Computed values

Q: What does HSE06 on r²SCAN geometries give for an O atom (bonded to 2 In and 2 Ga at 1.98 to 2.54 Å) in amorphous In-Ga oxide (In:Ga = 1:1) (defect-free, quenched sample 5) (remark: such values missed their lab check; a learned potential made the glass)?
A: The quadrupole coupling C_Q of ¹⁷O is 2.76 MHz.